Computed values

| Compound | Space group | Functional | Magnetic moment [μB/atom] |
|---|---|---|---|
| Ba₃NSe | Cmcm | DFT-r2SCAN | 0.00 |